DFT results

- Cu2ZnSnSe4 (I-42m): PET-MAD-S 1.6 (machine-learned potential) lowest optical phonon frequency at Γ (imaginary shown as negative) 61.23 cm^-1
- ZnGaAlSe4 (I-4), at 1 GPa: GGA-PBEsol lowest optical phonon frequency at Γ (imaginary shown as negative) 78.68 cm^-1, orientationally averaged electronic relative permittivity εr,∞ 7.360, polarization-averaged long-wavelength refractive index 2.713, birefringence n∥ − n⊥ relative to the optic axis 0.019
- SnSb₂S₂Te₂, two-dimensional structure, +0.5% biaxial strain in its plane: PET-OMAD-S (machine-learned potential) lowest optical phonon frequency at Γ (imaginary shown as negative) 25.73 cm^-1
- Mg3P2 (Pn-3m), -0.75% biaxial strain in the (111) plane: SevenNet-0 (machine-learned potential) lowest optical phonon frequency at Γ (imaginary shown as negative) 64.66 cm^-1
- pyrite-type IrO₂, -1% biaxial strain in the (111) plane: PET-OMat-S (machine-learned potential) lowest optical phonon frequency at Γ (imaginary shown as negative) 187.2 cm^-1
- Bi₃Sb₅ (No. 8), Cm order with 58% unlike pairs: SevenNet-l3i5 (machine-learned potential) lowest optical phonon frequency at Γ (imaginary shown as negative) 31.98 cm^-1
- ScPb₂SbO₆ (No. 225): GGA-PBE lowest optical phonon frequency at Γ (imaginary shown as negative) -137.9 cm^-1
- BaSrZrSnO₆ (No. 47): rigid-ion Morse (force field) lowest optical phonon frequency at Γ (imaginary shown as negative) 64.10 cm^-1
- ceria (CeO₂), -2% uniaxial strain along [110]: PBE+D3(BJ) lowest optical phonon frequency at Γ (imaginary shown as negative) 291.4 cm^-1
- Zr3GeO8 (Cmmm): rigid-ion Morse (force field) lowest optical phonon frequency at Γ (imaginary shown as negative) 163.2 cm^-1
- TiSiO₄ (No. 65), +0.5% biaxial strain in the (001) plane: PET-OMat-S (machine-learned potential) lowest optical phonon frequency at Γ (imaginary shown as negative) 83.07 cm^-1
- Ca₂Ti₂MnO₈ (No. 12), +2% biaxial strain in the (001) plane, other dimensions held: GGA-PBEsol lowest optical phonon frequency at Γ (imaginary shown as negative) 56.39 cm^-1
- ScGaAl2Sb4 (P4/mmm): r²SCAN lowest optical phonon frequency at Γ (imaginary shown as negative) 21.98 cm^-1
- Al₄As₃Sb (No. 8), +3% biaxial strain in the (010) plane: GGA-PBEsol lowest optical phonon frequency at Γ (imaginary shown as negative) 61.02 cm^-1
- Zn₂AsBr (No. 160): r²SCAN lowest optical phonon frequency at Γ (imaginary shown as negative) 42.75 cm^-1
- fluorite-type PtSn₂, -1.6% biaxial strain in the (001) plane: PET-OMat-S (machine-learned potential) lowest optical phonon frequency at Γ (imaginary shown as negative) 119.0 cm^-1
- TiWZn₆ (No. 123): PET-OMat-S (machine-learned potential) lowest optical phonon frequency at Γ (imaginary shown as negative) 112.3 cm^-1
- CdHgZn₂S₄ (No. 156), +2% biaxial strain in the (10-10) plane: Stillinger-Weber (force field) lowest optical phonon frequency at Γ (imaginary shown as negative) 34.80 cm^-1
- CsAgF2 (P4/mmm): GGA-PBEsol lowest optical phonon frequency at Γ (imaginary shown as negative) -172.2 cm^-1, orientationally averaged electronic relative permittivity εr,∞ 3.212, polarization-averaged long-wavelength refractive index 1.792
- AlGaP2 (P-4m2): GGA-PBE lowest optical phonon frequency at Γ (imaginary shown as negative) 122.8 cm^-1
- PtTe₂, two-dimensional structure, +1% biaxial strain in its plane: revPBE lowest optical phonon frequency at Γ (imaginary shown as negative) 122.0 cm^-1
- hexagonal CdTe: PW91 lowest optical phonon frequency at Γ (imaginary shown as negative) 28.46 cm^-1
- Ba2ZrS4 (I4/mmm), -0.5% biaxial strain in the (001) plane: PET-OMAD-S (machine-learned potential) lowest optical phonon frequency at Γ (imaginary shown as negative) 54.30 cm^-1
- Ga₂PAs (No. 156): GGA-PBEsol lowest optical phonon frequency at Γ (imaginary shown as negative) 61.99 cm^-1